Computed values

hexagonal MnAl₅ (space group P6₃22, hexagonal), neutral vacancy on the Mn sublattice, calculated in a cell of 36 atoms by v2-sregTM → DOS within ~0.4 eV of E_F 0.415 states/eV per atom, near-E_F spin polarization 11.27 %, net spin magnetization integrated over the cell 4.241 μ_B, maximum local spin moment 1.175 μ_B
Ba2Ag4Bi3Sb (space group C222) by DFT (r2SCAN) → DOS within ~0.4 eV of E_F 0.355 states/eV per atom
Zr2PdSi2 (space group P4/mbm) by optB88-vdW → DOS within ~0.4 eV of E_F 0.425 states/eV per atom
tetragonal NbIr₄Al₅ (space group P4/mmm, tetragonal) by hybrid DFT (HSE06) → DOS within ~0.4 eV of E_F 0.184 states/eV per atom
tetragonal Sc₂NiGa (space group P4/mmm, tetragonal) by r2SCAN+rVV10 → DOS within ~0.4 eV of E_F 0.565 states/eV per atom
monoclinic AlB₃N₃As (space group Pm, monoclinic), N-site O (site 3 of 3), 1 in every 12 substituted by vdW-DF-cx → DOS within ~0.4 eV of E_F 0.194 states/eV per atom
monoclinic Ti₅ZnAl₂ (space group C2/m, monoclinic) by DFT (r2SCAN) → DOS within ~0.4 eV of E_F 0.928 states/eV per atom
trigonal Ta₂MoSe₄Te₂ (space group P3m1, trigonal), Te-site Sb (site 2 of 2), 1 in every 8 substituted by optB86b-vdW (remark: doubtful: the cells may differ in a second way, such as a distortion that only some of them made, so their differences needn't come from the stated change) → DOS within ~0.4 eV of E_F 0.604 states/eV per atom
trigonal LuPtSn (space group P31m, trigonal), neutral vacancy on the Lu sublattice, calculated in a cell of 27 atoms by SOGGA11 → DOS within ~0.4 eV of E_F 0.449 states/eV per atom
orthorhombic MnAl₆ (space group Cmcm, orthorhombic), Mn-site Ga, 1 in every 4 substituted by AM05 → DOS within ~0.4 eV of E_F 0.418 states/eV per atom
tetragonal Mg₁₄GaSn (space group P4/mmm, tetragonal), neutral vacancy on the Mg sublattice (site 1 of 5), calculated in a cell of 32 atoms by hybrid DFT (HSE06) → DOS within ~0.4 eV of E_F 0.339 states/eV per atom
La2Co3CuAs4 (space group P-4m2) by hybrid DFT (HSE06) → DOS within ~0.4 eV of E_F 0.247 states/eV per atom, near-E_F spin polarization 2.72 %, maximum local spin moment 1.977 μ_B
Ta4TiVO12 (space group Cm) by vdW-DF2 → DOS within ~0.4 eV of E_F 0.376 states/eV per atom, near-E_F spin polarization 13.14 %, maximum local spin moment 2.304 μ_B
rock salt niobium carbide by DFT-PBEsol → DOS within ~0.4 eV of E_F 0.357 states/eV per atom
tetragonal BaPd₃Ga₄ (space group P4/mmm, tetragonal) by r2SCAN+SOC → DOS within ~0.4 eV of E_F 0.418 states/eV per atom
rhombohedral Ti₆CSb (space group R3̄, rhombohedral), Sb-site As, 1 in every 4 substituted by DFT (r2SCAN) → DOS within ~0.4 eV of E_F 0.714 states/eV per atom
Hf4Nb2C3N3 (space group P2/m), neutral Hf vacancy (site 2 of 2), 24-atom cell by r2SCAN+D3(BJ) → DOS within ~0.4 eV of E_F 0.220 states/eV per atom
monoclinic Zr₂TiC₂ (space group C2/m, monoclinic) by r2SCAN+SOC → DOS within ~0.4 eV of E_F 0.441 states/eV per atom
trigonal NbW₃S₅Te₃ (space group P3m1, trigonal), Te-site Sb (site 1 of 3), 1 in every 12 substituted by DFT (r2SCAN) → DOS within ~0.4 eV of E_F 0.371 states/eV per atom
monoclinic ordered Mo₁.₅W₀.₅Sb₃ (space group Cm, monoclinic) by DFT-PBEsol → DOS within ~0.4 eV of E_F 0.491 states/eV per atom, enthalpy of mixing ΔH_mix from the C2/m end members Mo₂Sb₃ and W₂Sb₃ 0.529 meV per atom
rhombohedral Nb₂W₃Mo₂ (space group R3̄m, rhombohedral), neutral Mo on the Nb site, calculated in a cell of 28 atoms by DFT-PBEsol → DOS within ~0.4 eV of E_F 0.465 states/eV per atom
triclinic Sn₄Ge₃ (space group P1, triclinic), neutral vacancy on the Ge sublattice (site 6 of 6), calculated in a cell of 28 atoms by DFT-PBEsol → DOS within ~0.4 eV of E_F 0.318 states/eV per atom
monoclinic Nb₄Mo₈IrRh₃ (space group Cm, monoclinic) by hybrid DFT (HSE06) → DOS within ~0.4 eV of E_F 0.813 states/eV per atom
Y2Pd3ZnSi4 (space group P-4m2) by hybrid DFT (HSE06) → DOS within ~0.4 eV of E_F 0.274 states/eV per atom
tetragonal HfZr₃NbN₅ (space group I4mm, tetragonal), neutral Hf on the Zr site (site 3 of 3), calculated in a cell of 50 atoms by vdW-DF2 (remark: doubtful: the cells may differ in a second way, such as a distortion that only some of them made, so their differences needn't come from the stated change) → DOS within ~0.4 eV of E_F 0.310 states/eV per atom
tetragonal V₂Pt₉Ag (space group P4/mmm, tetragonal), Pt-site Ni (site 1 of 4), 1 in every 18 substituted by r2SCAN+rVV10 → DOS within ~0.4 eV of E_F 0.857 states/eV per atom, near-E_F spin polarization 19.38 %, maximum local spin moment 1.296 μ_B
cubic MgHfCuZn (space group F4̄3m, cubic) by DFT (LDA) (remark: doubtful) → DOS within ~0.4 eV of E_F 0.376 states/eV per atom
tetragonal Sc₂Rh₄Cu₂B (space group I4/mmm, tetragonal) by r2SCAN+rVV10 → DOS within ~0.4 eV of E_F 0.333 states/eV per atom
hexagonal PtCu₃ (space group P6₃/mmc, hexagonal), Pt-site Ga, doped with 25% gallium by r2SCAN+SOC → DOS within ~0.4 eV of E_F 0.345 states/eV per atom
hexagonal HfZrCGe (space group P6̄m2, hexagonal), neutral vacancy on the Ge sublattice (next to 6 Zr), calculated in a cell of 32 atoms by DFT (LDA) → DOS within ~0.4 eV of E_F 0.425 states/eV per atom
hexagonal Sr₂NiZn₂P₃ (space group P6₃/mmc, hexagonal) by r2SCAN+rVV10 → DOS within ~0.4 eV of E_F 0.312 states/eV per atom, maximum local spin moment 0.242 μ_B
orthorhombic SrIr₂B₂ (space group Fddd, orthorhombic) by DFT-PBEsol → DOS within ~0.4 eV of E_F 0.192 states/eV per atom